Simulation summary

r2SCAN predicts that an Al substitutional on Sn in IrSnSe [P2₁/c, No. 14] (1 in 12) has a lattice parameter a of 6.411 Å, a b lattice parameter of 6.370 Å, a lattice constant c of 6.444 Å, an avg. dopant–NN distance (4 neighbors) of 2.626 Å and a ΔV_atom/V_atom of -0.803 %.
LDA predicts that a Sn substitutional on As (site 2 of 2) in In₇P₃As₄ [R3, No. 146] (1 in 8) (remark: doubtful) has a net μ_spin per cell of 0.015 μB and a largest local magnetic moment (spin contribution) of 0.004 μB.
rev-vdW-DF2 predicts that a (100)-oriented slab of PdAuAg (about 9 Å thick (on the ordered crystal's own axes)) has a N(E) within ~0.2 eV of E_F of 0.376 states/eV per atom.
vdW-DF2 predicts that Ga₃Al₃SbP₂As₃ [Cm, No. 8] has a m_e* of 0.04 m₀.